Calculated properties

With optB88-vdW//rev-vdW-DF2, we obtain for Al(CH3)ClI* dissociation to AlClI* + CH3* on Al3Ti(110)-Al (remark: this method puts whole depositions too far uphill) a ΔE of reaction with adsorbates at infinite separation of 0.31 eV.
With optB88-vdW//rev-vdW-DF2, we obtain for the reaction cyclo[CCCHCHCHCH]* + O* → cyclo[CCCCHCHCH]* + OH* on Ir(211) (remark: not checked against measurements) a ΔE of reaction with adsorbates at infinite separation of 0.14 eV.
With rev-vdW-DF2//r2SCAN+rVV10, we obtain for the reaction HfCp(NMe2)3 → Hf(C5H5)(NMe2)2* + NMe2* (HfCp(NMe2)3 = (cyclopentadienyl)tris(dimethylamido)hafnium) at a full inhibitor layer of 3-hexyne (bound by hexyne → C6H9* + ½ H2; 2.7 per nm²), less one molecule per cell, on clean Cu(111) surface (lateral cell area: 1.48 nm²) (remark: not checked against measurements; the inhibitors move aside, over an unknown barrier) a ΔE, separated reactants → adsorbed products of 1.04 eV.
With optB88-vdW//rev-vdW-DF2, we obtain for the reaction CF2CCHCCF* → CCCHCCF2* + F* on Al-terminated θ-CuAl2(001) (remark: not checked against measurements) a ΔE of reaction with adsorbates at infinite separation of -2.02 eV.
With rev-vdW-DF2, we obtain for *C2H5 → *CH3CH + *H on CoSi2(111) (Si-terminated) (remark: not checked against measurements) a ΔE of reaction with adsorbates at infinite separation of 0.29 eV.
With optB88-vdW//rev-vdW-DF2, we obtain for the reaction TiCpCl3* + SiCl3* → TiCpCl2* + SiCl4* on Si-terminated TiSi(210) (axes b < c < a) (remark: this method puts whole depositions too far uphill) a ΔE of reaction with adsorbates at infinite separation of 1.28 eV.
With optB88-vdW//rev-vdW-DF2, we obtain for the reaction Mo((CH3)3CN)2Cl2* + Al* → Mo((CH3)3CN)2Cl* + AlCl* on Mo(110) (remark: this method puts whole depositions too far uphill) a ΔE of reaction with adsorbates at infinite separation of 0.21 eV.
With rev-vdW-DF2//r2SCAN+rVV10, we obtain for the ligand transfer F* + SiCl4 → Cl* + SiFCl3, which hands Cl to a top Al atom (originally bonded to 3 O and 3 F; already with 1 Cl in place of as many F) on fluorinated α-Al2O3(0001), with 15.3 F per nm² (1.37 nm² cell) (remark: not checked against measurements; a surface atom is also pulled from its site) a reaction energy from the separated reactants to the adsorbed products, before desorption of 1.30 eV.
Calculations on the reaction SiH3CH3* → CH3* + SiH3* on Si-terminated IrSi(011) (axes b < a < c) precovered with 3.2 (Cp) per nm² (1.57 nm² cell) with rev-vdW-DF2 (remark: not checked against measurements) yield a ΔE of reaction with adsorbates at infinite separation of -1.26 eV.
Calculations on the reaction In (adatom) + Si (top layer) → In (top layer) + Si (adatom) (an adatom's exchange into the top layer) on clean Si(001)-(2×1) under −3.0% biaxial strain (2.22 nm² slab cell) with rev-vdW-DF2//r2SCAN+rVV10 (remark: not checked against measurements) yield a reaction energy ΔE of 1.07 eV.
Calculations on WF2* → WF* + F* on W(110) with rev-vdW-DF2 (remark: this method puts whole depositions too far uphill) yield a ΔE of reaction with adsorbates at infinite separation of 0.23 eV.
With rev-vdW-DF2, we obtain for CCCCC* dissociation into CCC* and C2* on the Al/Ni-terminated NiAl(110) surface (remark: not checked against measurements) a ΔE of reaction with adsorbates at infinite separation of 0.22 eV.
Calculations on the reaction Mo((CH3)3CNH)N* → Mo((CH3)3CN)N* + H* on Mo/N-terminated β-Mo2N(001) with optB88-vdW//rev-vdW-DF2 (remark: this method puts whole depositions too far uphill; the program warned about an electronic state) yield a ΔE of reaction with adsorbates at infinite separation of -0.13 eV.
With optB88-vdW//r2SCAN+rVV10, we obtain for the reaction [C5H7O2]* + HfCl4 → Cl* + [C5H7O2]HfCl3* at a full inhibitor layer of acetylacetone (enol) (bound by Hacac + OH* → C5H7O2* + H2O; 2.8 per nm²) on Cu2O(100) slab with 5.6 bridge-bonded OH per nm² (native Cu oxide model) (lateral cell area: 1.43 nm²) (remark: not checked against measurements; a product has no bond to the surface, and might desorb; other bonds change too) a ΔE, separated reactants → adsorbed products of -1.13 eV.
Calculations on the reaction O-H* + Hf(NEtMe)4 → O-Hf(NEtMe)3* + HNEtMe (first ligand exchange) on hydroxylated monoclinic ZrO2(-111), with 2.3 terminal OH, 2.3 bridging OH and 2.3 H2O per nm² (1.33 nm² slab cell) with r2SCAN+rVV10 (remark: not checked against measurements) yield an overall reaction energy, from separated reactants to separated products of -1.76 eV, an energy of reaction from isolated reactants to isolated products, at the best site identified of -2.63 eV, a reaction energy from separated reactants to adsorbed products, before desorption of -2.33 eV and a product desorption energy of 0.57 eV.
Calculations on the etch step (*Si)SiF3 + HF(g) → *SiH + SiF4(g) (HF breaking the last Si-Si back bond; once the site has reacted with 2 F2) on Si(110), with one F on each top Si atom (1.25 nm² cell) with HSE06-D3(BJ)//r2SCAN+rVV10 (remark: not checked against measurements; may include the relief of strain in an etched pit) yield an energy of the separated products relative to the separated reactants of -2.44 eV, a reaction energy from separated reactants to adsorbed products of -2.63 eV and a desorption energy of the gas-phase product of 0.19 eV.